Simulation summary

* GeO5Y2 [C2/c]: PBE theoretical band-gap energy 4.31 eV
* CGe3 [R3m]: GFN1-xTB (tight binding) lowest Γ-point phonon frequency excluding acoustic modes (imaginary reported as negative) 62.27 1/cm